Formula  Space group  Case  Theory  Bulk modulus B0 [GPa]  observed
RhAu3Cu4  I4/mmm  -  HISS  152  -
L12 Cu₃Al  -  -  MACE-MPA-0 (machine-learned potential)  133  -
IrNiCuAl  #47  -  PET-OMat-S (machine-learned potential)  194  -
Ba3SnBr2  Immm  -  PET-OMat-S (machine-learned potential)  17  -
Sr₂Ni₃ZnGe₄  #115  -  r2SCAN meta-GGA  90  -
Pd₂Pt₃Ni₂  #107  -  PET-OMat-S (machine-learned potential)  205  -
MgBe₄SSe₄  #160  -  PET-OMat-S (machine-learned potential)  67  -
Fr₂KInCl₆  #225  -  DFT (PBEsol)  19  -
BaAlO₃  #221  -  DFT-LDA  164  -
Zn₄SSe₂Te  #25  -  WC  62  -
Ni₈AgSn₃  #187  -  PET-OMat-S (machine-learned potential)  150  -
TiCu₃  #221  -  MACE-MPA-0 (machine-learned potential)  112  -
InB₂Sb₃  #44  -  PET-OMat-S (machine-learned potential)  66  -
LuFeSi  #62  -  DFT (PBEsol)  141  -
VGeO4  I-4  -  r2SCAN meta-GGA  18  -
BaAl₂TiO₆  #146  R3 atomic arrangement with 67% mixed pairs  MACE-MPA-0 (machine-learned potential)  103  -
K₂ZrF₆  #189  at the lattice parameters of K₂UF₆  PET-OMat-S (machine-learned potential)  28  -
Mn₂Ag₃Al  #99  -  PET-OMat-S (machine-learned potential)  91  -
VCrPt6  P4/mmm  -  SevenNet-l3i5 (machine-learned potential)  219  -
Zn6TeS5  P31m  -  DFT-LDA  77  -
CsCl-type BaO  Pm-3m  -  AFQMC  89  BaO (6-coordinated, Fm-3m): bulk modulus 66.2 GPa
CaScAg₂Ge₂  #164  -  MACE-MPA-0 (machine-learned potential)  64  -
TaNiTe₅  #63  -  r2SCAN+rVV10  37  -
Ba₂LuWO₆  #123  -  MACE-MPA-0 (machine-learned potential)  128  -